Simulation summary

monoclinic HfO2 in P21/c, Sc on Hf's site next to W on Hf's site, charge +2, spin 1/2, about C1 symmetry, nucleus: O with 2 Hf at 2.14 to 2.25 Å and 1 Sc at 2.18 Å, with the most spin by r2SCAN on HSE06 geometries (remark: in a test radical the isotropic part was over 25% off the all-electron value) → ¹⁷O Fermi contact term -83.3 MHz, anisotropic ¹⁷O hyperfine coupling constant b (A∥ = a + 2b) -106 MHz